DFT results

formula; system; method; remark; result
Mo(NH3)F2_ads → MoF2_ads + NH3_ads on Mo2N(001) (β phase, Mo/N surface termination); -; harmonic transition-state theory on RPBE//rev-vdW-DF2; the program warned about an electronic state; log10(k_rev/s⁻¹) at 300 °C, per site at unit coverages 7.5
SiHOCH3(ads) → CH3O(ads) + SiH(ads) on NbSi2(10-12) with Si termination; -; harmonic transition-state theory on RPBE//rev-vdW-DF2; -; log10(k_rev/s⁻¹) at 300 °C, per site at unit coverages 7.0
dissociation of adsorbed SiCl2I2 into adsorbed SiClI2 and adsorbed Cl on the Ru/Si-terminated (110) surface of CsCl-type RuSi; -; harmonic transition-state theory on RPBE//rev-vdW-DF2; "the path may rise further; it probably has a faster way to split; only an estimate, as no saddle converged; further bonds break past the saddle"; "log10(k_rev/s⁻¹) at 300 °C, per site at unit coverages 2.5; reactive sticking coefficient at 300 °C (log10) -8.5"
dissociation of adsorbed O2 into 2 O adatoms on Si-terminated tetragonal MoSi2(112) at an initial O coverage of 12.1 nm⁻²; 1.24 nm² surface supercell; harmonic transition-state theory on optB88-vdW//rev-vdW-DF2; "the same calculation in rev-vdW-DF2 missed its lab check on clean surfaces' barriers; the surface itself rearranges; the layer rearranges into a higher form than its reference, and a lower one may exist; the layer has a lower arrangement that the search missed; may include a further rebuilding of the surface; the path may rise further; only an estimate, as no saddle converged"; log10(k_rev/s⁻¹) at 300 °C, per site at unit coverages -21.3